Calculated properties

[r²SCAN] VSi2 in P6_222, hexagonal, freestanding 1.07-nm-thick (10-11)-oriented thin film, 23-layer slab, Si-terminated on both sides, outermost Si–Si interlayer spacing 0.60 Å before relaxation, transport along [1-210] at 300 K, projected onto atomic spheres (remark: magnetic here, unlike the bulk, perhaps spuriously; functionals differ widely on its moments): relative contribution of atomic layer 7 from the top (silicon) to the ballistic conductance = 0.3 %, relative contribution of atomic layer 8 from the top (silicon) to the ballistic conductance = 0.4 %, relative contribution of atomic layer 9 from the top (silicon) to the ballistic conductance = 0.4 %, relative contribution of atomic layer 10 from the top (silicon) to the ballistic conductance = 0.3 %, layer-resolved ballistic conductance fraction (layer 11 from the top, mixed V–Si plane) = 10.3 %, relative contribution of atomic layer 12 from the top (vanadium) to the ballistic conductance = 7.8 %
[optB88-vdW on rev-vdW-DF2 geometries] bare Ni(111) surface, ordered monolayer of the phosphonic acid C18H39O3P (R-PO(OH)2 → RPO3H* + ½ H2, R = octadecyl), surface density 3.21 molecules per nm², 1 in each cell (remark: not checked against measurements): energy of reaction per attached molecule starting from the unfunctionalised substrate and the gas (negative if downhill) = -3.65 eV
[transition-state theory with Eckart tunneling on ωB97M-V//ωB97X-D3(BJ)] oxidative addition reaction Pt(CH3)2(CO) + N2H4 → Pt(CH3)2(NH2)2(CO) in the gas phase (remark: this method missed its lab check on rates; spin-contaminated; may be far slower at low pressure): log10 rate constant (cm3 molecule-1 s-1, 100 °C, high-P limit) = -35.0, log10 rate constant (cm3 molecule-1 s-1, 200 °C, high-P limit) = -30.7, log10 rate constant (cm3 molecule-1 s-1, 300 °C, high-P limit) = -27.8, log10 rate constant (cm3 molecule-1 s-1, 400 °C, high-P limit) = -25.8
[HISS] Si2N2O in Cmc2_1, orthorhombic, vanadium-on-silicon substitution, total magnetic moment 2 μB for q = -1 and 3 μB for q = -2 (remark: such values missed their lab check): vertical excitation energy from the defect level to the CBM, initial charge state -2 = 1.99 eV, vertical emission energy for radiative capture of a hole by the defect in charge state -2 = 5.44 eV